{"compound": "yttrium pyrogermanate", "space_group": "C2/m", "system": "conduction electrons", "method": "r2SCAN with spin–orbit coupling", "thermoelectric power at 900 K and a carrier density of 1e+18 cm⁻³ [uV/K]": -538, "thermoelectric power at 900 K and a carrier density of 1e+19 cm⁻³ [uV/K]": -341, "thermoelectric power at 900 K and a carrier density of 1e+20 cm⁻³ [uV/K]": -159}
{"compound": "beta-niobium oxynitride", "system": "conduction electrons", "method": "r2SCAN with spin–orbit coupling", "thermoelectric power at 900 K and a carrier density of 1e+18 cm⁻³ [uV/K]": -792, "thermoelectric power at 900 K and a carrier density of 1e+19 cm⁻³ [uV/K]": -594, "thermoelectric power at 900 K and a carrier density of 1e+20 cm⁻³ [uV/K]": -398, "thermoelectric power at 900 K and a carrier density of 1e+21 cm⁻³ [uV/K]": -219}
{"compound": "BaAg2SnSe4", "space_group": "I222", "system": "electrons", "method": "HSE06 with spin–orbit coupling", "thermoelectric power at 900 K and a carrier density of 1e+18 cm⁻³ [uV/K]": -492, "thermoelectric power at 900 K and a carrier density of 1e+19 cm⁻³ [uV/K]": -314, "thermoelectric power at 900 K and a carrier density of 1e+20 cm⁻³ [uV/K]": -161, "thermoelectric power at 900 K and a carrier density of 1e+21 cm⁻³ [uV/K]": -82}
{"compound": "gallium niobate", "space_group": "Pnc2", "system": "conduction electrons", "method": "r2SCAN with spin–orbit coupling", "thermoelectric power at 900 K and a carrier density of 1e+18 cm⁻³ [uV/K]": -875, "thermoelectric power at 900 K and a carrier density of 1e+19 cm⁻³ [uV/K]": -677, "thermoelectric power at 900 K and a carrier density of 1e+20 cm⁻³ [uV/K]": -478, "thermoelectric power at 900 K and a carrier density of 1e+21 cm⁻³ [uV/K]": -280}
{"compound": "intermetallic DyCdGa", "space_group": "P-62m", "system": "conduction electrons", "method": "HSE06", "thermoelectric power at 900 K and a carrier density of 1e+18 cm⁻³ [uV/K]": -22, "thermoelectric power at 900 K and a carrier density of 1e+19 cm⁻³ [uV/K]": -22, "thermoelectric power at 900 K and a carrier density of 1e+20 cm⁻³ [uV/K]": -24, "thermoelectric power at 900 K and a carrier density of 1e+21 cm⁻³ [uV/K]": -34}
{"compound": "AsSeS", "space_group": "C2/m", "system": "electrons", "method": "HSE06 with spin–orbit coupling", "thermoelectric power at 900 K and a carrier density of 1e+18 cm⁻³ [uV/K]": -196, "thermoelectric power at 900 K and a carrier density of 1e+19 cm⁻³ [uV/K]": -355, "thermoelectric power at 900 K and a carrier density of 1e+20 cm⁻³ [uV/K]": -197, "thermoelectric power at 900 K and a carrier density of 1e+21 cm⁻³ [uV/K]": -72}
{"compound": "Ag2HfTeO6", "space_group": "R3", "system": "p-type conduction", "method": "HSE06 with spin–orbit coupling", "thermoelectric power at 900 K and a carrier density of 1e+18 cm⁻³ [uV/K]": 857, "thermoelectric power at 900 K and a carrier density of 1e+19 cm⁻³ [uV/K]": 658, "thermoelectric power at 900 K and a carrier density of 1e+20 cm⁻³ [uV/K]": 460, "thermoelectric power at 900 K and a carrier density of 1e+21 cm⁻³ [uV/K]": 261}
{"compound": "SrCuAs", "space_group": "P63/mmc", "system": "holes", "method": "HSE06 with spin–orbit coupling", "thermoelectric power at 900 K and a carrier density of 1e+18 cm⁻³ [uV/K]": 170, "thermoelectric power at 900 K and a carrier density of 1e+19 cm⁻³ [uV/K]": 267, "thermoelectric power at 900 K and a carrier density of 1e+20 cm⁻³ [uV/K]": 158}
{"compound": "yttrium gallium sulfide (Y3GaS6)", "space_group": "Cmc21", "system": "conduction electrons", "method": "r2SCAN with spin–orbit coupling", "thermoelectric power at 900 K and a carrier density of 1e+18 cm⁻³ [uV/K]": -723, "thermoelectric power at 900 K and a carrier density of 1e+19 cm⁻³ [uV/K]": -525, "thermoelectric power at 900 K and a carrier density of 1e+20 cm⁻³ [uV/K]": -328, "thermoelectric power at 900 K and a carrier density of 1e+21 cm⁻³ [uV/K]": -135}
{"compound": "Zn2Si2As3P", "space_group": "C2", "system": "electrons", "method": "HSE06 with spin–orbit coupling", "thermoelectric power at 900 K and a carrier density of 1e+18 cm⁻³ [uV/K]": -639, "thermoelectric power at 900 K and a carrier density of 1e+19 cm⁻³ [uV/K]": -442, "thermoelectric power at 900 K and a carrier density of 1e+20 cm⁻³ [uV/K]": -252, "thermoelectric power at 900 K and a carrier density of 1e+21 cm⁻³ [uV/K]": -110}
{"compound": "Zn6VO4(PO4)3", "space_group": "P1", "system": "p-type conduction", "method": "HSE06 with spin–orbit coupling", "remark": "The holes are so heavy that they may hop rather than move in bands, which the calculation assumes", "thermoelectric power at 900 K and a carrier density of 1e+18 cm⁻³ [uV/K]": 829, "thermoelectric power at 900 K and a carrier density of 1e+19 cm⁻³ [uV/K]": 630, "thermoelectric power at 900 K and a carrier density of 1e+20 cm⁻³ [uV/K]": 432, "thermoelectric power at 900 K and a carrier density of 1e+21 cm⁻³ [uV/K]": 235}
{"compound": "tungsten sulfoselenide", "space_group": "P-6m2", "system": "p-type conduction", "method": "HSE06 with spin–orbit coupling", "thermoelectric power at 900 K and a carrier density of 1e+18 cm⁻³ [uV/K]": 495, "thermoelectric power at 900 K and a carrier density of 1e+19 cm⁻³ [uV/K]": 398, "thermoelectric power at 900 K and a carrier density of 1e+20 cm⁻³ [uV/K]": 210, "thermoelectric power at 900 K and a carrier density of 1e+21 cm⁻³ [uV/K]": 75}
{"compound": "mercury cadmium selenide (Hg2CdSe3)", "space_group": "Cc", "system": "conduction electrons", "method": "r2SCAN with spin–orbit coupling", "remark": "The undoped crystal's own electrons and holes change the coefficient by 10 μV/K or more up to 10¹⁸ per cm³ at 300 K, up to 10¹⁸ at 600 K and up to 10¹⁹ at 900 K, and the second set's often at heavier doping and lower temperature too. Those values hang on the gap, and on giving electrons and holes the same relaxation time. r2SCAN can close a real gap", "thermoelectric power at 900 K and a carrier density of 1e+18 cm⁻³ [uV/K]": -61, "thermoelectric power at 900 K and a carrier density of 1e+19 cm⁻³ [uV/K]": -82}
{"compound": "MoO3", "space_group": "Pc", "system": "electrons", "method": "r2SCAN with spin–orbit coupling", "thermoelectric power at 900 K and a carrier density of 1e+18 cm⁻³ [uV/K]": -788, "thermoelectric power at 900 K and a carrier density of 1e+19 cm⁻³ [uV/K]": -590, "thermoelectric power at 900 K and a carrier density of 1e+20 cm⁻³ [uV/K]": -392, "thermoelectric power at 900 K and a carrier density of 1e+21 cm⁻³ [uV/K]": -202}
{"compound": "AgCuHgSnS4", "space_group": "I-4", "system": "conduction electrons", "method": "HSE06 with spin–orbit coupling", "thermoelectric power at 900 K and a carrier density of 1e+18 cm⁻³ [uV/K]": -335, "thermoelectric power at 900 K and a carrier density of 1e+19 cm⁻³ [uV/K]": -192, "thermoelectric power at 900 K and a carrier density of 1e+20 cm⁻³ [uV/K]": -75}
{"compound": "mercury cadmium telluride (HgCd7Te8)", "space_group": "F-43m", "system": "p-type conduction", "method": "HSE06 with spin–orbit coupling", "thermoelectric power at 900 K and a carrier density of 1e+18 cm⁻³ [uV/K]": 602, "thermoelectric power at 900 K and a carrier density of 1e+19 cm⁻³ [uV/K]": 412, "thermoelectric power at 900 K and a carrier density of 1e+20 cm⁻³ [uV/K]": 222, "thermoelectric power at 900 K and a carrier density of 1e+21 cm⁻³ [uV/K]": 78}
{"compound": "cubic BaSnO3", "space_group": "Pm-3m", "system": "holes", "method": "r2SCAN with spin–orbit coupling", "thermoelectric power at 900 K and a carrier density of 1e+18 cm⁻³ [uV/K]": 853, "thermoelectric power at 900 K and a carrier density of 1e+19 cm⁻³ [uV/K]": 656, "thermoelectric power at 900 K and a carrier density of 1e+20 cm⁻³ [uV/K]": 457, "thermoelectric power at 900 K and a carrier density of 1e+21 cm⁻³ [uV/K]": 261}
{"compound": "calcium bismuth oxide (CaBiO3)", "space_group": "P21/c", "system": "conduction electrons", "method": "r2SCAN with spin–orbit coupling", "remark": "The undoped crystal's own electrons and holes change the coefficient by 10 μV/K or more up to 10¹⁸ per cm³ at 900 K, and the second set's often at heavier doping and lower temperature too. Those values hang on the gap, and on giving electrons and holes the same relaxation time. r2SCAN usually makes a gap too narrow. HSE06 gives these bands a gap of 1.44 eV", "thermoelectric power at 900 K and a carrier density of 1e+18 cm⁻³ [uV/K]": -442, "thermoelectric power at 900 K and a carrier density of 1e+19 cm⁻³ [uV/K]": -456, "thermoelectric power at 900 K and a carrier density of 1e+20 cm⁻³ [uV/K]": -274, "thermoelectric power at 900 K and a carrier density of 1e+21 cm⁻³ [uV/K]": -124}
{"compound": "strontium copper phosphide (SrCuP)", "space_group": "P63/mmc", "system": "p-type conduction", "method": "r2SCAN with spin–orbit coupling", "remark": "The undoped crystal's own electrons and holes change the coefficient by 10 μV/K or more up to 10²⁰ per cm³ at 300 K, up to 10²⁰ at 600 K and up to 10²⁰ at 900 K, and the second set's often at heavier doping and lower temperature too. Those values hang on the overlap, and on giving electrons and holes the same relaxation time. r2SCAN can close a real gap. HSE06 gives these bands a gap of 0.35 eV", "thermoelectric power at 900 K and a carrier density of 1e+18 cm⁻³ [uV/K]": 17, "thermoelectric power at 900 K and a carrier density of 1e+19 cm⁻³ [uV/K]": 20, "thermoelectric power at 900 K and a carrier density of 1e+20 cm⁻³ [uV/K]": 47, "thermoelectric power at 900 K and a carrier density of 1e+21 cm⁻³ [uV/K]": 68}
{"compound": "Zn2In2S5", "space_group": "R3m", "system": "holes", "method": "r2SCAN with spin–orbit coupling", "remark": "The undoped crystal's own electrons and holes change the coefficient by 10 μV/K or more up to 10¹⁹ per cm³ at 600 K and up to 10¹⁹ at 900 K, and the second set's often at heavier doping and lower temperature too. Those values, of which some even have their sign reversed, hang on the gap, and on giving electrons and holes the same relaxation time. r2SCAN usually makes a gap too narrow. HSE06 gives these bands a gap of 0.85 eV", "thermoelectric power at 900 K and a carrier density of 1e+18 cm⁻³ [uV/K]": -96, "thermoelectric power at 900 K and a carrier density of 1e+19 cm⁻³ [uV/K]": 133, "thermoelectric power at 900 K and a carrier density of 1e+20 cm⁻³ [uV/K]": 243, "thermoelectric power at 900 K and a carrier density of 1e+21 cm⁻³ [uV/K]": 62}
{"compound": "zirconium palladium bismuth antimonide (Zr3Pd4Bi2Sb2)", "space_group": "I-42m", "system": "p-type conduction", "method": "r2SCAN with spin–orbit coupling", "remark": "The undoped crystal's own electrons and holes change the coefficient by 10 μV/K or more up to 10¹⁸ per cm³ at 600 K and up to 10¹⁹ at 900 K, and the second set's often at heavier doping and lower temperature too. Those values, of which some even have their sign reversed, hang on the gap, and on giving electrons and holes the same relaxation time. HSE06 gives these bands a gap of 0.78 eV", "thermoelectric power at 900 K and a carrier density of 1e+18 cm⁻³ [uV/K]": -28, "thermoelectric power at 900 K and a carrier density of 1e+19 cm⁻³ [uV/K]": 344, "thermoelectric power at 900 K and a carrier density of 1e+20 cm⁻³ [uV/K]": 345, "thermoelectric power at 900 K and a carrier density of 1e+21 cm⁻³ [uV/K]": 160}
{"compound": "ZrTi2N4", "space_group": "Cmcm", "system": "electrons", "method": "HSE06 with spin–orbit coupling", "thermoelectric power at 900 K and a carrier density of 1e+18 cm⁻³ [uV/K]": -7, "thermoelectric power at 900 K and a carrier density of 1e+19 cm⁻³ [uV/K]": -9, "thermoelectric power at 900 K and a carrier density of 1e+20 cm⁻³ [uV/K]": -31, "thermoelectric power at 900 K and a carrier density of 1e+21 cm⁻³ [uV/K]": -51}
{"compound": "C8H5N4NaO4", "space_group": "P-1", "system": "conduction electrons", "method": "HSE06 with spin–orbit coupling", "remark": "The electrons are so heavy that they may hop rather than move in bands, which the calculation assumes", "thermoelectric power at 900 K and a carrier density of 1e+18 cm⁻³ [uV/K]": -739, "thermoelectric power at 900 K and a carrier density of 1e+19 cm⁻³ [uV/K]": -540, "thermoelectric power at 900 K and a carrier density of 1e+20 cm⁻³ [uV/K]": -341, "thermoelectric power at 900 K and a carrier density of 1e+21 cm⁻³ [uV/K]": -135}
{"compound": "MgAl2Te3Se", "space_group": "P1", "system": "p-type conduction", "method": "HSE06 with spin–orbit coupling", "thermoelectric power at 900 K and a carrier density of 1e+18 cm⁻³ [uV/K]": 728, "thermoelectric power at 900 K and a carrier density of 1e+19 cm⁻³ [uV/K]": 530, "thermoelectric power at 900 K and a carrier density of 1e+20 cm⁻³ [uV/K]": 335, "thermoelectric power at 900 K and a carrier density of 1e+21 cm⁻³ [uV/K]": 155}